InGa2AlO6 (R3), +3% uniaxial strain along [1-100] by PBE0@PBE -> calculated band gap Eg 4.85 eV
trigonal Ge2VSbTe5 (P3m1), +1.6% biaxial strain parallel to (0001) by rev-vdW-DF2 -> magnetic moment 0.23 Bohr magnetons per atom